formula & system & theory & remark & thermochemical threshold energy at 0 K [eV] \\
\hline
the gas-phase dissociative ionization e⁻ + Pd(allyl)F → Pd(allyl) + F⁺ + 2 e⁻ & - & PBE0-D3(BJ)//ωB97X-D3(BJ) & not checked against measurements & 21.76 \\
ion-pair production in the gas phase (e + SbH3 → SbH2⁺ + H⁻ + e) & - & CCSD(T)//ωB97X-D3(BJ) & not checked against measurements & 10.65 \\
the gas-phase ion-pair formation e⁻ + C2F5CH2OH → CF3CF2CH2O⁺ (rearranged) + H⁻ + e⁻ & parent molecule: 2,2,3,3,3-pentafluoro-1-propanol & r²SCAN-D4//ωB97X-D3(BJ) & not checked against measurements & 11.50 \\
electron-attachment-induced CO loss from gas-phase Cr(CO)3 giving Cr(CO)2⁻ & - & B2GP-PLYP-D3(BJ)//ωB97X-D3(BJ) & not checked against measurements; a ground state's spin is unsure & 0.62 \\
gas-phase dissociative ionization e⁻ + SeH(vinyl) → SeH + C2H3⁺ + 2 e⁻ & - & r²SCAN-D4//ωB97X-D3(BJ) & not checked against measurements & 11.72 \\
the gas-phase dissociative ionization e⁻ + TiEtCl → TiEt⁺ (rearranged) + Cl + 2 e⁻ & - & r²SCAN-D4//ωB97X-D3(BJ) & not checked against measurements & 11.16 \\
Br-loss channel forming SiH2F⁻ in DEA to gaseous SiH2FBr & - & CCSD(T)//ωB97X-D3(BJ) & not checked against measurements & 2.66 \\
gas-phase dissociative electron attachment e⁻ + MoMe5 → MoMe4 + CH3⁻ & - & B2GP-PLYP-D3(BJ)//ωB97X-D3(BJ) & not checked against measurements & 1.39 \\